Simulation summary

Q: What does r2SCANh give for MnZnF4 (space group P21212)?
A: The largest spin moment on one atom is 4.451 μB.